Calculated properties

1. Si3H8* → SiH3SiH2SiH2* + H* reaction on PF3-precovered (3.1 PF3/nm²) RuSi(110) of CsCl type with Ru/Si termination, simulation cell of 0.97 nm² in the surface plane: harmonic transition-state theory on RPBE//rev-vdW-DF2 (remark: an adsorbate has partly split) log10 of the backward rate constant in s⁻¹ (300 °C, per site at unit coverages) 10.5
2. CpTa(CO)4 + N2H4 gas-phase protolysis to Ta(NH2NH)(CO)4 + CpH: r²SCAN-D4//ωB97X-D3(BJ) (remark: the same calculation in ωB97M-V missed its lab check on transition metals' reaction enthalpies) reaction enthalpy at 298 K 110.0 kJ/mol
3. CaF2 (Fm-3m), interstitial H, net spin 0 μB at charge +1 and 1 μB at charge 0: r2SCAN (remark: one charge is never the lowest (negative U); one vibration describes it poorly; from an extrapolated curve; such values missed their lab check) Huang Rhys factor (charge 0, from the geometry of charge +1) 150
4. amorphous In-Ga-Zn oxide (In:Ga:Zn = 2:1:3), O atom (bonded to 2 In and 2 Zn; 3.26 Å from the defect) at an O vacancy (charge 0; the missing O was bonded to 3 In and 1 Zn; nearest metals Zn at 1.9 Å, In at 1.9 Å, In at 2.1 Å, In at 2.3 Å and Ga at 3.3 Å): HSE06 on r²SCAN geometries (remark: such values missed their lab check; a learned potential made the glass) quadrupole coupling C_Q of ¹⁷O -3.89 MHz
5. the reaction O3* → O2* + O* on Ir(111) precovered with 1.2 (EtCp) per nm², 1.61 nm² cell: RPBE//rev-vdW-DF2 (remark: not checked against measurements; an adsorbed state may be short-lived; it may split as it lands) reaction energy (each species adsorbed separately) -1.93 eV
6. AlN, interstitial N adjacent to Al-site Ge (N_{i}–Ge_{Al}), charge -1, spin 1/2, about Cs symmetry, nucleus: N with 3 Al at 1.83 to 1.91 Å and 1 Ge at 2.03 Å, 2.03 Å from the atom with the most spin: HSE06 (remark: this charge is never the stable one) principal ¹⁴N hyperfine value (smallest in size) 33.7 MHz, principal ¹⁴N hyperfine value (middle in size) 33.8 MHz, principal ¹⁴N hyperfine value (largest in size) 55.4 MHz, core-polarization part of the isotropic ¹⁴N hyperfine coupling -6.69 MHz
7. Al3Ru2 (I4/mmm), Bi at the Al position, lowest-energy inequivalent site, rich limits bounded by the elemental phases or spontaneous vacancy formation, competing compounds not considered: RPBE on r²SCAN geometries (remark: not checked against measurements) solution energy (Ru-rich, Bi from bulk Bi) 1.81 eV, solution energy (Al-rich, Bi from bulk Bi) 2.93 eV
8. AlN (hexagonal, P63mc) with 2.78% Ge occupancy on the Al site (1.3×10²¹ cm⁻³), neutral dopants in a periodic supercell, undoped r2SCAN lattice parameters, without SOC: r2SCAN (remark: not checked against measurements; one dopant per cell can't show mixed charge states) number of free carriers per dopant in the host's bands 0.00
9. gas-phase ligand exchange Cu(P(CH3)3)(acac) + Al(CH3)3 → Cu(P(CH3)3)(CH3) + Al(acac)(CH3)2, acac: acetylacetonate: ωB97X-D3(BJ) Cu-O distance (reacting bond in the first reactant) 1.99 Å, Cu-O Mayer bond order (reacting bond in the first reactant) 0.83, Hirshfeld charge on the Cu in the first reactant 0.29 e, Al-C distance (reacting bond in the second reactant) 1.96 Å, Al-C Mayer bond order (reacting bond in the second reactant) 1.05, Hirshfeld charge on the Al in the second reactant 0.59 e
10. clean (110)-oriented RuAl surface, surface Ru atom (bonded to 6 Al and 4 Ru, and to 2 C of the adsorbate; 0.2 Å above the adsorbate-free surface's top heavy atom; one of 2 alike) beside intact adsorbed RuCp2, adsorption density 1.00 nm⁻²: PBEsol ΔSCF on r²SCAN+rVV10 geometries (remark: its lab check passed, but had no case like this; partly dissociated, with a bond stretched by over 18%; at best metastable, as a reacted form is lower) core-level Ru 3d5/2 binding-energy shift (relative to the substrate's own line) 0.27 eV
11. amorphous Al2O3 surface with F at an areal density of 7.2 atoms/nm², Cl atom (bonded to Cl, and to Al of the surface) of intact adsorbed Cl2, adsorption density 0.90 nm⁻²: HSE06 ΔSCF on r²SCAN+rVV10 geometries (remark: not checked against measurements; one small patch, and a learned potential made the glass; the surface is metastable, as it has a lower form; less sure, as electrons probably drifted into a level that the hole pulls down) core-level Cl 2p3/2 binding-energy shift (relative to Cl bonded to Cl in gaseous Cl2) 0.10 eV
12. bare (100)-oriented MgO surface, one impact of a neutral 35 eV Ar atom, incident along the normal, aimed at a point 0.1 Å from the middle of the widest gap between the top atoms, on a line that passes 1.40 Å from O at the top and 1.45 Å from Mg at the top, slab at 0 K, at the moment of the greatest force on the projectile: PBEsol on r²SCAN geometries (remark: not checked against measurements; one trajectory, not a mean) potential energy (relative to the slab at rest and the projectile far away) 14.11 eV
13. clean 2×1-reconstructed Si(001), reaction GeH3C4H9(g) → GeH2C4H9* + H* (dissociative adsorption) at neighbouring atoms of two dimers in one row (bare Si and bare Si), periodic cell with a 2.36 nm² cross section: RPBE//r²SCAN+rVV10 (remark: r2SCAN+rVV10 missed its lab check on barriers; a state with two lone dangling bonds may have a lower, spin-polarized form) activation barrier (from the adsorbed state) 0.27 eV, transition-state energy (relative to the separated reactants) 0.39 eV, reverse barrier 1.70 eV, overall barrier (largest rise from any state to a later one) 0.39 eV
14. gaseous In(allyl)3, name: tris(allyl)indium: G0W0@ωB97X-D3(BJ)//ωB97X-D3(BJ) binding energy of occupied level 1 (counted from the highest, with levels of like energy grouped) 8.0 eV
15. breaking of the Al-O bond in a cluster model of Al2O3, Al(OH)2(H2O)-OAl(OH)2(H2O), on reaction with H2SO4 in the aqueous phase, extra explicit H2O: 3, etchant: 1 mol/L, preassociated, pathway: metal binds incoming ligand first: LC-ωPBE-D3(BJ)/SMD//B3LYP-D4 (remark: this method missed its lab check; includes the metal's uptake of water; the metal may hold too few waters; forms with a further bridge, which can be much lower, were left out) Gibbs energy of the reactant complex relative to the separated reactants (25 °C) -85.5 kJ/mol, Gibbs energy of the first transition state relative to the separated reactants (Al-O forms and H transfer, 25 °C) -58.1 kJ/mol, Gibbs energy of the product complex relative to the separated reactants (25 °C) -88.4 kJ/mol
16. ZnSe, Se-site Bi (Bi_{Se}): HSE06 (remark: not checked against measurements) emission width at 300 K (hole capture at charge -1) 0.32 eV
17. m-ZrO2, Zr-site Mg adjacent to O-site C (Mg_{Zr}–C_{O}), charge +1, spin 1/2, on the O site with 3 Zr at a mean 2.09 Å, about C1 symmetry, nucleus: Mg with 4 O at 1.95 to 2.05 Å and 1 C at 2.10 Å, part of the defect, 2.1 Å from the atom with the most spin: r²SCAN on HSE06 geometries (remark: this charge is never the stable one; the sign means little, as η is near 1) quadrupole coupling eQVzz/h of ²⁵Mg 7.90 MHz
18. the reaction C2H2* → 2 CH* on Al/Co-terminated CoAl(110) precovered with 4.4 CO per nm², 0.91 nm² cell: harmonic transition-state theory on RPBE//rev-vdW-DF2 log10 of the forward rate constant in s⁻¹ (200 °C) -6.9, log10 of the forward rate constant in s⁻¹ (300 °C) -3.4, log10 of the forward rate constant in s⁻¹ (400 °C) -0.9, log10 of the backward rate constant in s⁻¹ (300 °C, per site at unit coverages) 2.5
19. SiGe (F-43m) with Mn on 3.12% of the Si sites (7.3×10²⁰ cm⁻³), ordered alloy, periodic array of neutral dopants, at the undoped r2SCAN lattice, no spin-orbit coupling: TASK on r²SCAN geometries (remark: not checked against measurements; its carriers are neither clearly free nor bound) shift of the conduction band edge on doping (aligned at the host's cores) 0.066 eV, spectral weight kept by the conduction band edge 94 %, share of the conduction band edge on Mn 3.5 %, spin splitting of the conduction band edge (minority minus majority) -0.048 eV
20. heavily lead-doped Si3Ge (P-4m2) with 4.17% silicon-site substitution (1.5×10²¹ cm⁻³), ordered alloy, periodic neutral dopants, site beside 2 Si and 2 Ge, undoped r2SCAN lattice, site symmetry mm2, no SOC: r2SCAN (remark: the same calculation in HSE06 missed its lab check; another form is close in energy, and other methods may prefer it) theoretical change in the band gap on doping (between the host-like band edges) -0.086 eV
21. Si2CN4 (Aea2, No. 41), Si-site Cd (Cd_{Si}): HSE06 distance from the Cd atom to its nearest neighbour, N (charge +2) 2.11 Å, displacement of the Cd atom from the lattice site (charge +2) 1.13 Å, distance from the Cd atom to its nearest neighbour, N (charge -1) 2.09 Å, displacement of the Cd atom from the lattice site (charge -1) 0.66 Å, distance from the Cd atom to its nearest neighbour, N (charge -2) 2.10 Å, displacement of the Cd atom from the lattice site (charge -2) 0.50 Å
22. breaking of the Si-N bond by OH⁻(aq) in SiN_x modeled as the cluster Si(OH)3-NHSiH3, 1 M etchant, 6 more waters treated explicitly, associative channel: PBE0-D3(BJ)/SMD//B3LYP-D4 (remark: this method missed its lab check) Gibbs energy of the reactant complex relative to the separated reactants (25 °C) -23.6 kJ/mol, Gibbs energy of the first transition state relative to the separated reactants (Si-O forms and 2 H transfers, 25 °C) 41.7 kJ/mol, Gibbs energy of the first intermediate relative to the separated reactants (adduct, 25 °C) 19.6 kJ/mol, Gibbs energy of the second transition state relative to the separated reactants (2 H transfers, 25 °C) 36.6 kJ/mol, Gibbs energy of the second intermediate relative to the separated reactants (adduct, 25 °C) 17.6 kJ/mol, Gibbs energy of the product complex relative to the separated reactants (25 °C) -50.6 kJ/mol
23. bond cleavage in CH3CH2OH* to yield CH3CH2O* and H* on Mo(110) with an acetylacetonate adlayer of 2.3 ligands nm⁻², 1.75 nm² cell, acac: acetylacetonate: optB88-vdW//rev-vdW-DF2 (remark: the same calculation in rev-vdW-DF2 missed its lab check on clean surfaces' barriers; the layer has a lower arrangement that the search missed; the barrier may be too high, as the path starts above the reactants' lowest state) activation barrier from the adsorbed reactant 0.65 eV, reverse activation barrier from the separately adsorbed products 2.03 eV
24. the aqueous cleavage of the Ge-Ge bond of Ge(GeH3)(OH)2-GeH3 (a cluster model of germanium) by F⁻, 4 further explicit waters, etchant at 1 mol/L, associative path: ωB97M-V/SMD//B3LYP-D4 (remark: this method missed its lab check) Gibbs energy of the reactant complex relative to the separated reactants (25 °C) 21.2 kJ/mol, Gibbs energy of the first transition state relative to the separated reactants (Ge-F forms, 25 °C) 43.1 kJ/mol, Gibbs energy of the first intermediate relative to the separated reactants (adduct, 25 °C) 34.0 kJ/mol, Gibbs energy of the second transition state relative to the separated reactants (Ge-Ge breaks, 25 °C) 101.6 kJ/mol, Gibbs energy of the second intermediate relative to the separated reactants (with the bond broken and a new group on the center, 25 °C) 93.7 kJ/mol, Gibbs energy of the third transition state relative to the separated reactants (H transfer, 25 °C) 110.2 kJ/mol